Simulation summary

gaseous Ti(OMe)3(OSiMe3)⁺, doublet, cation of: trimethoxo(trimethylsiloxo)titanium / ωB97X-D3(BJ) / Hirshfeld spin population on the trimethylsiloxo ligand 0.99
W GB diffusion in fcc Ir (along the Σ7 (321)[-111] symmetric tilt GB) / r²SCAN (remark: this method missed its lab check) / ΔE for moving the solute from its most stable bulk Ir site to the segregation site (negative = downhill) -0.01 eV
a free-standing (10-10) film of 6 cation layers cut from wurtzite (P63mc) AlN, 3×2 cell, bare, doped with 1 Sc for Al per 92 Å² cell, dopants in the middle layers / r2SCAN+rVV10 (remark: not checked against measurements) / average bond-vector distortion on doping, cation layer 1 from the surface, two-face average 0.01 angstrom / average bond-vector distortion on doping, cation layer 2 from the surface, two-face average 0.01 angstrom / average bond-vector distortion on doping, cation layer 3 from the surface, two-face average 0.04 angstrom
clean (111) surface of Cu2O, surface Cu atom (bonded to 2 O, and to Cl of the adsorbate; level with the adsorbate-free surface's top heavy atom) beside reacted Si2Cl6 (split into Cl4Si2 (on Cu and O) and 2 × Cl (on Cu)), adsorbed at an areal density of 0.81/nm² / r2SCAN on r2SCAN+rVV10 geometries (remark: another termination may be more stable; the surface is metastable, as it has a lower form; other products may be lower; less sure, as electrons probably drifted into a level that the hole pulls down) / Cu Bader charge (core-hole state, incl. hole charge) 1.15 e